{"compound": "hexagonal Ta3Nb2WC6", "space_group": "P-62m", "method": "PET-OMat-S (machine-learned potential)", "transverse wave speed c_T in a polycrystalline solid [km s⁻¹]": 3.400, "Debye temperature derived from elastic moduli [K]": 501.3}
{"compound": "rhombohedral In2AlGaS6", "space_group": "R3", "method": "MACE-MPA-0 (machine-learned potential)", "transverse wave speed c_T in a polycrystalline solid [km s⁻¹]": 1.998, "Debye temperature derived from elastic moduli [K]": 246.4}
{"compound": "Zn3SiGe2N6", "space_group": "C2/m", "method": "GGA-PBEsol", "transverse wave speed c_T in a polycrystalline solid [km s⁻¹]": 3.976, "Debye temperature derived from elastic moduli [K]": 630.5}
{"compound": "orthorhombic Ti3Co2PdGe3", "space_group": "Amm2", "method": "SevenNet-0 (machine-learned potential)", "transverse wave speed c_T in a polycrystalline solid [km s⁻¹]": 2.291, "Debye temperature derived from elastic moduli [K]": 316.1}
{"compound": "monoclinic Zn8Se2Te3S3", "space_group": "Pm", "method": "PET-MAD-S 1.6 (machine-learned potential)", "transverse wave speed c_T in a polycrystalline solid [km s⁻¹]": 2.378, "Debye temperature derived from elastic moduli [K]": 275.6}
{"compound": "orthorhombic Ba2SnPbTi4O12", "space_group": "Amm2", "method": "SevenNet-l3i5 (machine-learned potential)", "transverse wave speed c_T in a polycrystalline solid [km s⁻¹]": 2.573, "Debye temperature derived from elastic moduli [K]": 346.8}
{"compound": "trigonal ZnHg8S3Te6", "space_group": "P31m", "method": "Stillinger-Weber (force field)", "transverse wave speed c_T in a polycrystalline solid [km s⁻¹]": 1.480, "Debye temperature derived from elastic moduli [K]": 159.6}
{"compound": "orthorhombic Ti2Ni2SiGe", "space_group": "Pmn2_1", "method": "SevenNet-l3i5 (machine-learned potential)", "transverse wave speed c_T in a polycrystalline solid [km s⁻¹]": 3.085, "Debye temperature derived from elastic moduli [K]": 431.3}